Simulation summary

According to PET-OMat-S (machine-learned potential), Ti<sub>2</sub>CrRh [P4/mmm, no. 123] has an arithmetic mean of the Voigt and Reuss shear moduli of 66.88 GPa, an aggregate Young's modulus Y (VRH) of 176.8 GPa, an elastic stiffness c11 of 254.2 GPa, an elastic stiffness c12 of 127.7 GPa, an elastic stiffness c13 of 110.5 GPa and an elastic stiffness c33 of 281.3 GPa.
At the PBEsol level, NaIn2BiI6 [R3] shows an arithmetic mean of the Voigt and Reuss shear moduli of 2.50 GPa, an aggregate Young's modulus Y (VRH) of 7.07 GPa, an elastic stiffness c11 of 19.47 GPa and an elastic stiffness c12 of 16.13 GPa.
At the PET-MAD-S 1.6 (machine-learned potential) level, Rh<sub>2</sub>Pt<sub>3</sub> [I4/mmm, no. 139] shows an arithmetic mean of the Voigt and Reuss shear moduli of 81.38 GPa, an aggregate Young's modulus Y (VRH) of 218.5 GPa, an elastic stiffness c11 of 340.0 GPa, an elastic stiffness c12 of 166.5 GPa, an elastic stiffness c13 of 187.5 GPa and an elastic stiffness c33 of 316.3 GPa.
At the PET-OMat-S (machine-learned potential) level, Cr<sub>4</sub>Cu<sub>2</sub>CN [Pmm2, no. 25] shows an arithmetic mean of the Voigt and Reuss shear moduli of 50.36 GPa, an aggregate Young's modulus Y (VRH) of 133.9 GPa, an ω<sub>max</sub>(Γ) of the simulation cell of 684.9 1/cm, a Poisson's ratio (Voigt–Reuss–Hill average) of 0.330, a polycrystalline longitudinal sound velocity of 5.347 km s⁻¹ and a transverse elastic wave velocity in the polycrystal of 2.693 km s⁻¹.
According to PET-OMAD-S (machine-learned potential), LaAg<sub>2</sub>Zn [R-3m, no. 166] has an arithmetic mean of the Voigt and Reuss shear moduli of 19.16 GPa, an aggregate Young's modulus Y (VRH) of 52.25 GPa, an elastic stiffness c11 of 104.7 GPa, an elastic stiffness c12 of 59.60 GPa, an elastic stiffness c13 of 39.98 GPa and an elastic stiffness c33 of 91.70 GPa.
According to SevenNet-0 (machine-learned potential), MnFe<sub>4</sub>Pt<sub>4</sub>Ni [P4mm, no. 99] (remark: not the ground state) has an arithmetic mean of the Voigt and Reuss shear moduli of 76.29 GPa, an aggregate Young's modulus Y (VRH) of 196.7 GPa, an elastic stiffness c11 of 259.9 GPa, an elastic stiffness c12 of 101.7 GPa, an elastic stiffness c13 of 102.4 GPa and an elastic stiffness c33 of 266.8 GPa.
According to r²SCAN, CsRbCd<sub>2</sub>As<sub>2</sub> [P4mm, no. 99] has an arithmetic mean of the Voigt and Reuss shear moduli of 13.09 GPa, an aggregate Young's modulus Y (VRH) of 32.76 GPa, an elastic stiffness c11 of 55.97 GPa, an elastic stiffness c12 of 11.19 GPa, an elastic stiffness c13 of 12.24 GPa and an elastic stiffness c33 of 26.13 GPa.
At the PET-MAD-S 1.6+D3(BJ) (machine-learned potential) level, BeZnTe<sub>2</sub> [Pmc2<sub>1</sub>, no. 26] shows an arithmetic mean of the Voigt and Reuss shear moduli of 30.88 GPa, an aggregate Young's modulus Y (VRH) of 77.43 GPa, a Poisson's ratio (Voigt–Reuss–Hill average) of 0.254, a polycrystalline longitudinal sound velocity of 4.140 km s⁻¹, a transverse elastic wave velocity in the polycrystal of 2.378 km s⁻¹ and a Debye characteristic temperature from elastic data of 268.7 K.
According to PET-OMat-S (machine-learned potential), Ti<sub>4</sub>NiPt [P4/mmm, no. 123] has an arithmetic mean of the Voigt and Reuss shear moduli of 54.36 GPa, an aggregate Young's modulus Y (VRH) of 144.9 GPa, an elastic stiffness c11 of 197.8 GPa, an elastic stiffness c12 of 132.7 GPa, an elastic stiffness c13 of 117.5 GPa and an elastic stiffness c33 of 175.5 GPa.
At the Stillinger-Weber (force field) level, CdHg<sub>2</sub>Zn<sub>2</sub>Se<sub>5</sub> [Imm2, no. 44] shows an arithmetic mean of the Voigt and Reuss shear moduli of 24.30 GPa, an aggregate Young's modulus Y (VRH) of 63.89 GPa, a Poisson's ratio (Voigt–Reuss–Hill average) of 0.315, a polycrystalline longitudinal sound velocity of 3.665 km s⁻¹, a transverse elastic wave velocity in the polycrystal of 1.905 km s⁻¹ and a Debye characteristic temperature from elastic data of 214.9 K.
According to PET-OMat-S (machine-learned potential), Rb<sub>2</sub>AgRhCl<sub>6</sub> [Fm-3m, no. 225] has an arithmetic mean of the Voigt and Reuss shear moduli of 10.74 GPa, an aggregate Young's modulus Y (VRH) of 28.87 GPa, an elastic stiffness c11 of 45.29 GPa, an elastic stiffness c12 of 23.56 GPa, an elastic stiffness c44 of 10.66 GPa and a Poisson's ratio (Voigt–Reuss–Hill average) of 0.344.
According to PET-OMAD-S (machine-learned potential), Pd<sub>3</sub>Te<sub>4</sub> [Fd-3m, no. 227] has an arithmetic mean of the Voigt and Reuss shear moduli of 16.48 GPa, an aggregate Young's modulus Y (VRH) of 46.41 GPa, an elastic stiffness c11 of 111.1 GPa, an elastic stiffness c12 of 70.83 GPa, an elastic stiffness c44 of 14.41 GPa and a Poisson's ratio (Voigt–Reuss–Hill average) of 0.408.
At the HSE06 level, CuAgMnSiS<sub>4</sub> [I-4, no. 82] shows an arithmetic mean of the Voigt and Reuss shear moduli of 23.86 GPa, an aggregate Young's modulus Y (VRH) of 64.08 GPa, a max. atomic spin moment m<sub>s</sub> of 4.508 μ_B, a mixing enthalpy with respect to I-42m Cu<sub>2</sub>MnSiS<sub>4</sub> and I-42m Ag<sub>2</sub>MnSiS<sub>4</sub> of 6.858 meV per atom, a Poisson's ratio (Voigt–Reuss–Hill average) of 0.343 and a polycrystalline longitudinal sound velocity of 5.043 km s⁻¹.
According to PET-OMAD-S (machine-learned potential), Ga<sub>4</sub>NbVP<sub>2</sub>O<sub>16</sub> [I-4, no. 82] has an arithmetic mean of the Voigt and Reuss shear moduli of 13.98 GPa, an aggregate Young's modulus Y (VRH) of 32.19 GPa, an ω<sub>max</sub>(Γ) of the simulation cell of 1097 1/cm, a mixing enthalpy with respect to P-4 Ga<sub>2</sub>VPO<sub>8</sub> and P-4 Ga<sub>2</sub>NbPO<sub>8</sub> of -0.135 meV per atom, a Poisson's ratio (Voigt–Reuss–Hill average) of 0.152 and a polycrystalline longitudinal sound velocity of 3.408 km s⁻¹.
At the rev-vdW-DF2 level, InSiTe<sub>3</sub> [P-31m, no. 162] shows an arithmetic mean of the Voigt and Reuss shear moduli of 15.09 GPa, an aggregate Young's modulus Y (VRH) of 38.05 GPa, an elastic stiffness c11 of 72.20 GPa, an elastic stiffness c12 of 23.75 GPa, an elastic stiffness c13 of 11.01 GPa and an elastic stiffness c33 of 29.88 GPa.
At the SevenNet-l3i5 (machine-learned potential) level, CsRbIn2O2 [Cm] shows an arithmetic mean of the Voigt and Reuss shear moduli of 5.15 GPa, an aggregate Young's modulus Y (VRH) of 13.23 GPa, a Poisson's ratio (Voigt–Reuss–Hill average) of 0.284, a polycrystalline longitudinal sound velocity of 1.938 km s⁻¹, a transverse elastic wave velocity in the polycrystal of 1.065 km s⁻¹ and a Debye characteristic temperature from elastic data of 114.7 K.